We ran PBEsol+SOC on W_Ti in Heusler TiCo2Al (Fm-3m, No. 225) (25% W doping) and found that its D(E) averaged from about 0.4 eV below to about 0.4 eV above EF is 0.571 states/eV per atom, its net μ_spin per cell is 5.934 μB, its largest atomic spin magnetic moment is 0.790 μB and its largest orbital moment magnitude on any atom is 0.033 μB.
We ran HSE06 on Cs3AuO (P63/mmc) and found that its single-crystal elastic constant C44 is 0.44 GPa and its ν (Hill average) is 0.340.
We ran HSE06 on the (11-20) face of trigonal AgCuAl4 (P3m1, No. 156) (film thickness 5.7 Å) and found that its calculated Eg is 0.00 eV.
We ran MVS on a (100) film of YPd2Au8 (about 7 Å thick (on the ordered crystal's own axes)) (remark: doubtful) and found that its D(E) averaged from about 0.2 eV below to about 0.2 eV above EF is 0.386 states/eV per atom.
When rhombohedral Mn2Fe3Ge3 (R-3m, No. 166) is calculated with TM (remark: doubtful), the total magnetic moment per atom is 0.25 Bohr magnetons per atom.
We ran PBEsol on neutral V_Sm in orthorhombic SmCoSi3 (Fmm2, No. 42) (30 atoms per supercell) and found that its average nearest-neighbor outward relaxation at the defect site is -0.051 Å and its max. displacement of host atoms is 0.161 Å.
When Y2InSn2 (P4/mbm) is calculated with r2SCAN+D3(BJ)-ATM (remark: doubtful), the D(E) averaged from about 0.2 eV below to about 0.2 eV above EF is 0.555 states/eV per atom.
When tetragonal AuCu4Mg4 (I4/mmm, No. 139) is calculated with SevenNet-l3i5 (machine-learned potential), the VRH shear modulus G is 22.08 GPa, the polycrystalline Young's modulus (Hill) is 60.57 GPa, the single-crystal elastic constant C11 is 97.07 GPa, the single-crystal elastic constant C12 is 58.19 GPa, the single-crystal elastic constant C13 is 76.75 GPa and the single-crystal elastic constant C33 is 98.01 GPa.